Computed values

a-In–Ga–Zn–O with cation ratio In:Ga:Zn = 3:2:1, O atom (bonded to 2 Ga and 1 Zn; 3.35 Å from the defect) at interstitial H (charge -1; as a hydroxyl; nearest metals Ga at 2.6 Å, In at 2.7 Å, In at 2.8 Å, In at 3.0 Å and In at 3.4 Å) | LAK on r2SCAN geometries (remark: such values missed their lab check; a learned potential made the glass; it may ionize in a larger cell; metals trap two of the electrons, and in HSE06 such forms are almost never as stable as charge +1) | C_Q(¹⁷O): 5.50 MHz
amorphous In-Zn-O with In:Zn = 1:1, O atom (bonded to 1 In and 3 Zn; to 2 In and 2 Zn without the defect; 2.40 Å from the defect) at an O vacancy holding one H (charge +1; as H on metal; the missing O was bonded to 2 In and 2 Zn; nearest metals Zn at 1.9 Å, In at 2.1 Å, In at 2.2 Å, Zn at 2.3 Å and Zn at 3.0 Å) | LAK on r2SCAN geometries (remark: such values missed their lab check; a learned potential made the glass) | C_Q(¹⁷O): -2.37 MHz
amorphous Ga-Zn-O with Ga:Zn = 1:1, O atom (bonded to 1 Ga and 2 Zn at 1.82 to 1.95 Å) (the highest in coupling of 3 such), pristine structure from quench run 5 | LAK on r2SCAN geometries (remark: such values missed their lab check; a learned potential made the glass) | C_Q(¹⁷O): 4.49 MHz
amorphous In-Ga-O with In:Ga = 1:1, O atom (bonded to 2 In and 2 Ga; 3.05 Å from the defect) at interstitial H (charge -1; as H on metal; nearest metals Ga at 1.8 Å, In at 2.1 Å, In at 2.3 Å, In at 3.0 Å and Ga at 3.3 Å) | HSE06 on r2SCAN geometries (remark: such values missed their lab check; a learned potential made the glass; usually not the lowest form at this charge) | C_Q(¹⁷O): -2.78 MHz
a-In–Ga–Zn–O with cation ratio In:Ga:Zn = 2:1:3, O atom (bonded to 4 In; 2.70 Å from the defect) at an O vacancy holding two H (charge 0; as two H on metals; the missing O was bonded to 2 In and 2 Zn; nearest metals In at 2.2 Å, In at 2.2 Å, Zn at 2.4 Å, Zn at 3.1 Å and Zn at 3.1 Å) | HSE06 on r2SCAN geometries (remark: such values missed their lab check; a learned potential made the glass) | C_Q(¹⁷O): 2.59 MHz
amorphous In-Ga-O with In:Ga = 2:1, O atom (bonded to 4 In; 3.26 Å from the defect) at interstitial H (charge -1; as H on metal; nearest metals In at 1.8 Å, In at 1.9 Å, In at 2.9 Å, In at 3.0 Å and Ga at 3.7 Å) | LAK on r2SCAN geometries (remark: such values missed their lab check; a learned potential made the glass; usually not the lowest form at this charge) | C_Q(¹⁷O): 3.11 MHz
amorphous In-Ga-Zn oxide (In:Ga:Zn = 3:1:1), O atom (neighbours In at 2.08 Å (which has 4 O), In at 2.26 Å (4 O), In at 2.26 Å (6 O); 2.29 Å from the defect) at an O vacancy (charge 0; the missing O was bonded to 4 In; nearest metals In at 1.8 Å, In at 1.9 Å, In at 2.3 Å, In at 2.8 Å and Zn at 3.8 Å) | HSE06 on r2SCAN geometries (remark: such values missed their lab check; a learned potential made the glass; the structure isn't a minimum in HSE06; includes a lasting rearrangement of the glass) | C_Q(¹⁷O): 6.80 MHz | electric-field-gradient (EFG) asymmetry η: 0.33
amorphous In-Zn-O with In:Zn = 5:1, O atom (bonded to 4 In; 2.73 Å from the defect) at interstitial H (charge -1; as H on metal; nearest metals In at 1.9 Å, In at 1.9 Å, In at 3.1 Å, In at 3.3 Å and Zn at 3.4 Å) | r2SCAN meta-GGA (remark: such values missed their lab check; a learned potential made the glass; usually not the lowest form at this charge) | C_Q(¹⁷O): 1.85 MHz | electric-field-gradient (EFG) asymmetry η: 0.89
amorphous In-Ga-Zn oxide (In:Ga:Zn = 1:3:6), O atom (bonded to 1 Ga and 3 Zn; 2.96 Å from the defect) at interstitial H (charge -1; as H on metal; nearest metals Zn at 1.6 Å, Zn at 1.7 Å, Zn at 2.8 Å, Zn at 2.8 Å and Ga at 2.9 Å) | HSE06 on r2SCAN geometries (remark: such values missed their lab check; a learned potential made the glass; usually not the lowest form at this charge; includes a lasting rearrangement of the glass) | C_Q(¹⁷O): -1.87 MHz
amorphous In-Ga-O with In:Ga = 1:2, O atom (neighbours Ga at 1.78 Å (which has 3 O), Ga at 1.88 Å (5 O), Ga at 2.01 Å (5 O); 2.45 Å from the defect) at an O vacancy holding one H (charge +1; as H on metal; the missing O was bonded to 2 Ga; nearest metals Ga at 1.8 Å, Ga at 2.0 Å, Ga at 2.7 Å, In at 3.3 Å and In at 3.6 Å) | HSE06 on r2SCAN geometries (remark: such values missed their lab check; a learned potential made the glass) | C_Q(¹⁷O): 4.36 MHz | electric-field-gradient (EFG) asymmetry η: 0.62
amorphous In-Zn-O with In:Zn = 2:1, O atom (bonded to 2 In and 2 Zn at 2.00 to 2.09 Å), pristine structure from quench run 7 | r2SCAN with semicore states (remark: such values missed their lab check; a learned potential made the glass) | C_Q(¹⁷O): -2.07 MHz
a-InGaZnO4 cooled at a rate of 3 × 10¹² K/s, O atom (bonded to 2 In and 2 Ga; 3.24 Å from the defect) at an O vacancy (charge 0; the missing O was bonded to 1 In, 1 Ga and 1 Zn; nearest metals Ga at 1.6 Å, Zn at 1.6 Å, In at 1.9 Å, Ga at 3.5 Å and Ga at 3.6 Å) | HSE06 on r2SCAN geometries (remark: such values missed their lab check; a learned potential made the glass) | C_Q(¹⁷O): -2.15 MHz
amorphous Ga2O3 (a-Ga2O3), O atom (bonded to 3 Ga; 3.44 Å from the defect) (the lower in coupling of 2 such) at an O vacancy (charge +2; the missing O was bonded to 3 Ga; nearest metals Ga at 2.1 Å, Ga at 2.2 Å, Ga at 3.0 Å, Ga at 3.1 Å and Ga at 3.3 Å) | LAK on r2SCAN geometries (remark: such values missed their lab check; a learned potential made the glass) | C_Q(¹⁷O): 4.71 MHz
a-In–Ga–Zn–O with cation ratio In:Ga:Zn = 1:4:1, O atom (bonded to 1 In and 2 Ga; to 1 In, 2 Ga and 1 Zn without the defect; 2.90 Å from the defect) at an O vacancy holding two H (charge 0; as two H on metals; the missing O was bonded to 2 Ga and 1 Zn; nearest metals Ga at 1.8 Å, Ga at 2.4 Å, Zn at 2.6 Å, Ga at 3.0 Å and Ga at 3.6 Å) | LAK on r2SCAN geometries (remark: such values missed their lab check; a learned potential made the glass; includes a lasting rearrangement of the glass) | C_Q(¹⁷O): -4.12 MHz
a-In–Ga–Zn–O with cation ratio In:Ga:Zn = 5:1:6, O atom (neighbours Zn at 1.98 Å (which has 5 O), In at 2.01 Å (4 O), In at 2.04 Å (4 O); 3.12 Å from the defect) at an O vacancy holding one H (charge +1; as H on metal; the missing O was bonded to 2 In and 1 Ga; nearest metals Ga at 1.8 Å, In at 2.5 Å, In at 2.5 Å, Zn at 3.2 Å and In at 3.6 Å) | LAK on r2SCAN geometries (remark: such values missed their lab check; a learned potential made the glass) | C_Q(¹⁷O): 5.98 MHz | electric-field-gradient (EFG) asymmetry η: 0.39
amorphous Ga-Zn-O with Ga:Zn = 1:2, O atom (bonded to 3 Ga and 1 Zn at 1.88 to 2.14 Å), pristine structure from quench run 6 | r2SCAN with semicore states (remark: such values missed their lab check; a learned potential made the glass; the sign means little, as η is near 1) | C_Q(¹⁷O): -2.55 MHz